Compound & System & Theory & Remark & Result \\
\hline
LiF(100) & ligand transfer F* + AlCl2(CH3) → Cl* + AlFCl(CH3), which hands Cl to a top Li atom (originally bonded to 5 F), 1.18 nm² cell & r2SCAN+rVV10 & - & length of the newly formed Cl-Li bond in the product 2.37 Å \\
Ge & carbon–vacancy pair ($\mathrm{C_{Ge}}$–$\mathrm{Va_{Ge}}$), at the measured lattice, charge -2, spin 1, about Cs symmetry, nucleus: Ge with 4 Ge at 2.46 to 2.51 Å, 4.92 Å from the atom with the most spin, mean of 2 alike & HSE06 & - & site spin magnetisation (Voronoi-cell integration) 0.019 electrons; net s-electron spin within the atom's projector augmented-wave sphere 0.002 electrons; PAW-sphere p spin population of the atom 0.011 electrons \\
protonolysis reaction RhClF$_2$(g) + HF(g) → RhF$_3$(g) + HCl(g) & - & ωB97M-V//ωB97X-D3(BJ) & this method missed its lab check on transition metals' reaction enthalpies & 298 K reaction enthalpy 80.7 kJ/mol; reaction Gibbs free energy (T = 100 °C, p = 1 bar) 78.5 kJ/mol; reaction Gibbs free energy (T = 200 °C, p = 1 bar) 78.1 kJ/mol; reaction Gibbs free energy (T = 300 °C, p = 1 bar) 77.8 kJ/mol; reaction Gibbs free energy (T = 400 °C, p = 1 bar) 77.5 kJ/mol \\
low-density amorphous InGaZnO$_4$ (mass density 4.75 g/cm³) containing an Cl_i defect & - & HSE06 (relaxed in HSE06) & a learned potential made the glass; not checked against measurements; a lower hop is often missed; one hop doesn't show how mobile it is & std. dev. over sites of the minimum single-hop Cl migration energy, charge state -1 0.48 eV \\